Computed values

crystal & symmetry & case & method & remark & result \\
\hline
monoclinic SrAl$_2$GeO$_6$ & No. 15 & substitutional gallium on the germanium site (Ga$_{\mathrm{Ge}}$) & r2SCAN with HSE06 band edges & further charges may be stable & no-phonon line energy for electron trapping by the defect in charge state 0 3.57 eV; Franck–Condon shift for electron capture at charge 0 1.40 eV; avg. phonon energy (e⁻ capture at q = 0) 60 meV; lower limit on the Huang–Rhys factor for electron capture by a center of charge 0 23.4; classical nonradiative multiphonon (NMP) barrier for electron capture in charge state 0 0.85 eV; PL band maximum ħω_max for radiative capture of a CBM electron in charge state 0 2.17 eV \\
AgZnInTe3 & Cm & N on Te's site, site 2a at 0.17 0 0.94, in the growth that favours it most & r2SCAN+rVV10 with HSE06 band edges & - & formation energy with the Fermi level at midgap 2.62 eV \\
triclinic MgMo$_3$S$_4$ & No. 2 & sulfur-site vacancy (V$_{\mathrm{S}}$), 2i site, fractional coordinates 0.4, 0.21, 0.14, growth regime where this defect forms most readily & r2SCAN with HSE06 band edges & - & E$_f$(q = 0, E$_F$ = E$_{VBM}$) 1.89 eV; E$_f$(q = -1, E$_F$ = E$_{VBM}$) 3.36 eV; E$_f$(q = -2, E$_F$ = E$_{VBM}$) 5.25 eV; E$_f$(q = -3, E$_F$ = E$_{VBM}$) 7.58 eV \\
triclinic Ca$_2$(Se$_2$O$_5$)(SeO$_3$) & No. 2 & substitutional fluorine on the oxygen site (F$_{\mathrm{O}}$), 2i position, fractional coordinates 0.25, 0.07, 0.96 & r2SCAN with HSE06 band edges & - & zero-phonon line energy E$_{ZPL}$ for capture of a hole by the defect with charge 0 2.57 eV; reorganisation energy λ for hole capture by a centre of charge 0 1.97 eV; mean phonon energy of the q → q + 1 hole-capture transition with q = 0 34 meV; lower bound on the Huang–Rhys factor S for hole capture in charge state 0 57.9; classical activation energy for non-radiative capture of a hole by the defect with charge 0 0.05 eV \\